First-principles data

Calculations on Mg on In's site next to a vacancy of P in zinc-blende InP (F-43m) (in its lowest form at each charge) with r2SCAN meta-GGA yield a lowest principal value of the elastic dipole (positive if it expands the crystal) (charge 0) of -9.8 eV, a middle principal value of the elastic dipole (positive if it expands the crystal) (charge 0) of -4.0 eV and a highest principal value of the elastic dipole (positive if it expands the crystal) (charge 0) of -2.9 eV.

Calculations on the reaction dmap* → CH3N(CH3)CH2C(CH3)O* + H* on Al/Ni-terminated NiAl(110) precovered with 2.4 dmap per nm² (1.64 nm² cell, dmap: 1-dimethylamino-2-propoxide) with rev-vdW-DF2 (remark: the layer has a lower arrangement that the search missed; the layer rearranges into a higher form than its reference, and a lower one may exist) yield a C-H distance in the transition state (breaking bond) of 1.65 Å, a magnitude of the transition state's imaginary frequency (rigid slab) of 806 cm-1, a net Bader charge on the adsorbate in the transition state of -1.15 e and a zero-point correction to the forward barrier of -0.13 eV.